DFT results

Within DFT (r2SCAN), Se substituting for P in CdSnPSb in R3m (1 in 7) (remark: doubtful: it includes the strain energy of another functional's geometry) is found to have a substitution energy of -0.9 eV.
Within EAM (force field), the (110) surface plane of alpha′-FeCo (film thickness 6.0 Å) is found to have a surface energy of 1.8 J/m².
Within DFT (PBEsol), a silicon-for-gallium substitution in rhombohedral AlGaPAs in R3m (1 out of 7) (remark: doubtful) is found to have a net spin moment of the cell of 0.321 μB and a largest spin moment on one atom of 0.009 μB.
The (001) surface of alpha-cristobalite SiO2 in P43212 (7.0 Å film) was studied in DFT (PBEsol), where its surface energy equals 2.1 J/m². Measurements on SiO2 (phase not stated) find a mean surface energy of 0.2577 J/m² (powder, filler surface in air, sum of dispersion and polar components, gravimetric wetting measurement).
Within DFT (r2SCAN), the (11-20) surface of MgZnTe2 in P3m1 (6.6 Å film) is found to have a calculated band gap of 2.7 eV.
Within DFT (r2SCAN), TiMo3C3N in P3m1 (remark: doubtful: it includes the strain energy of another functional's geometry) is found to have an energy of mixing from TiMo3N4 and TiMo3C4 in the P-6m2 structure of 17.69 meV/atom.
Within DFT (PBE), a nitrogen-for-oxygen substitution (6-fold site) in tetragonal TaGaSr$_2$O$_6$ in I4/m (1 out of 24) (remark: doubtful) is found to have a net spin moment of the cell of 1.001 μB.
rhombohedral Na$_2$ClBr in R-3m was studied in DFT (PBE) (remark: doubtful: it includes the strain energy of another functional's geometry), where its formation energy equals -1.7 eV per atom.
The (11-20) surface plane of trigonal InZnNiSb in P3m1 (film thickness 4.2 Å) was studied in SevenNet-0 (machine-learned potential), where its surface energy equals 0.6 J/m².
Within PW91, Mn substituting for Fe in C15 HfFe2 in Fd-3m (25% Mn) is found to have a density of states within about 0.4 eV of the Fermi level of 0.909 states/eV per atom, a spin polarisation near the Fermi level of 14.74 %, a net spin moment of the cell of 5.867 μB and a largest spin moment on one atom of 1.822 μB.
Neutral interstitial oxygen in orthorhombic HfSiO$_4$ in Cmmm (24 atoms per supercell, pure elements as reference) was studied in MACE-MPA-0 (machine-learned potential), where its formation energy equals 3.0 eV.
Within LAK, chalcopyrite MgGeP$_2$ (remark: doubtful: it includes the strain energy of another functional's geometry) is found to have a formation energy of -0.4 eV per atom.
HfOTe in P3m1 was studied in DFT (PBEsol) (remark: doubtful: the average over energy may be far from the value at the Fermi level itself, and can even change the other way), where its density of states within about 0.4 eV of the Fermi level equals 0.424 states/eV per atom.
S substituting for As in InAlPAs in Pmm2 (25% S) was studied in DFT (PBE), where its lattice constant a equals 4.068 Å, its lattice constant b equals 4.115 Å, its lattice constant c equals 5.923 Å, its mean distance from the doped site to its 4 nearest neighbours equals 2.575 Å and its change in volume per atom equals -0.193 %.
The (010) surface plane of alumotantite (TaAlO$_4$) (film thickness 11.3 Å) was studied in DFT (PBEsol), where its ionization potential equals 7.1 eV.
The (10-10) surface plane of rhombohedral ZrHf in R-3m (film thickness 6.4 Å) was studied in vdW-DF-cx, where its density of states within about 0.2 eV of the Fermi level equals 1.356 states/eV per atom.
Within HSEsol, the (001) surface plane of scheelite-type NaO$_4$I (film thickness 8.5 Å) is found to have a calculated band gap of 4.2 eV.
A neutral Hf vacancy in zinc-blende HfC in F-43m (32-atom cell) was studied in DFT (PBE) (remark: doubtful: the moment doesn't fit the electron count, so bands are partly filled on this k-mesh), where its net spin moment of the cell equals 2.171 μB and its largest spin moment on one atom equals 0.104 μB.
A neutral Ti vacancy in YTiGe in P4/nmm (24-atom cell, from the pure elements) was studied in DFT (PBEsol), where its formation energy equals 2.4 eV.
The (11-20) surface plane of trigonal AlGaNP in P3m1 (film thickness 5.3 Å) was studied in hybrid DFT (HSE06), where its calculated band gap equals 2.0 eV.
A scandium-for-molybdenum substitution in hexagonal MoWTe$_4$ in P-6m2 (1 out of 4) was studied in r²SCAN+rVV10, where its lattice constant a equals 3.597 Å, its lattice constant c equals 14.16 Å, its mean distance from the doped site to its 6 nearest neighbours equals 2.840 Å and its change in volume per atom equals 2.482 %.
Within DFT (PBEsol), a neutral vacant nickel site (site 1 of 3) in monoclinic Ni$_3$IrTi$_4$Si$_4$ in Pm (24 atoms per supercell, pure elements as reference) is found to have a formation energy of 2.6 eV.
ScTi2TaO8 in I-4 was studied in r²SCANh, where its calculated band gap equals 4.1 eV.
Within DFT (PBE), the (100) surface plane of orthorhombic NbVO$_4$ in Imm2 (film thickness 4.0 Å) is found to have a surface energy of 0.4 J/m².
monoclinic Al$_3$GaIn$_2$P$_3$As$_3$ in Cm was studied in PBEsol+D3(BJ), where its hole mass (harmonic mean over directions) equals 0.209 m_e.
Within rev-vdW-DF2, monoclinic InSb$_3$Te$_6$ in Cm is found to have a volume of 32 Å³ per atom.
Within DFT (r2SCAN), neutral antisite molybdenum on the tungsten sublattice in orthorhombic MoWN$_2$ in Pmm2 (32 atoms per supercell, pure elements as reference) (remark: doubtful: it includes the strain energy of another functional's geometry) is found to have a formation energy of -0.5 eV.
The (010) surface plane of orthorhombic W$_2$GeSi$_3$ in Amm2 (film thickness 6.9 Å) was studied in DFT (PBEsol), where its mean distance to the nearest neighbour equals 2.533 Å, its distance between the film's outermost nuclei equals 5.069 Å and its shortest distance between two atoms equals 2.465 Å.
The (11-20) surface plane of rhombohedral Zn$_2$CdMgS$_4$ in R3m (film thickness 5.9 Å) was studied in DFT (PBEsol), where its mean distance to the nearest neighbour equals 2.314 Å, its distance between the film's outermost nuclei equals 4.450 Å and its shortest distance between two atoms equals 2.239 Å.
Neutral interstitial lead in tetragonal perovskite TiPbO$_3$ (supercell of 30 atoms) was studied in DFT (PBE), where its largest shift of a host atom equals 1.199 Å.
The (100) surface of GeSi2C2Sn in Imm2 (7.8 Å film) was studied in DFT (PBEsol), where its mean distance to the nearest neighbour equals 2.009 Å, its distance between the film's outermost nuclei equals 6.656 Å and its shortest distance between two atoms equals 1.773 Å.
A (10-10) film of NbN (about 8 Å thick, with Hf for the outermost Nb) was studied in r²SCAN+SOC, where its work function equals 4.0 eV.